{"compound": "aqueous equilibrium [AsO2(OH)2]⁻ + C2H5NO2 + H2O ⇌ [As(C2H4NO2)(OH)5]⁻", "system": "ligand, in any protonation state: glycinate", "method": "r2SCAN-D4/SMD//B3LYP-D4 with no outer waters", "remark": "not checked against measurements, and ωB97M-V/SMD's mean absolute error on binding constants is 8.1 log units", "log K at 25 °C": -7.1}